## moissanite-6H (silicon carbide)
HSE06@PBE results
computed band gap: 2.94 eV
measured: band gap = 3.0 eV (6H, 300 K)

## Cd1 Hg1 Te2 (P3m1, no. 156), -1% (0001) biaxial strain
PET-OMat-S+D3(BJ) (machine-learned potential) results
frequency of the lowest Γ-point optical mode (negative values denote imaginary frequencies): 19.56 cm⁻¹

## Se4 Si1 Sn1 (C2, no. 5), -4.5% (010) biaxial strain
HSE06@PBE results
computed direct gap Eg,dir: 1.574 eV

## cadmium germanium arsenide (CdGeAs2) (R3m, no. 160), at a pressure of 12 GPa
DFT (LDA) results
volume: 21.9 Å3/atom

## TiNbCu4 (Amm2), -1% biaxial strain in the (001) plane
DFT-r2SCAN results
volume: 13.4 Å3/atom

## Br1 Cl1 Li2 (R-3m, no. 166)
PET-OMat-S (machine-learned potential) results
volume: 19.0 Å3/atom

## Ge2 Si6 Ta1 W3 (C2/m, no. 12)
DFT-PBE results
volume: 14.4 Å3/atom

## Ni8GeSi7 (Pm)
SevenNet-0 (machine-learned potential) results
frequency of the lowest Γ-point optical mode (negative values denote imaginary frequencies): 72.77 cm⁻¹

## Pb3ZnTe4 (Cmmm), on the lattice of Cd3ZnTe4
DFT-PBEsol results
mean density of states in a window of roughly ±0.2 eV centred on EF: 0.123 states/eV per atom

## Fe1 Ge1 Sc1 (P-62m, no. 189)
DFT-PBEsol results
E_form: -0.61 eV/atom

## B2 N1 P1 (P3m1, no. 156)
DFT-PBEsol results
E_form: -0.34 eV/atom

## Ba4 Co1 F16 Mg3 (Cm, no. 8)
PBE+U results
computed k-mesh bandgap (can be wider than the actual bandgap, values under 0.1 eV given as 0): 3.38 eV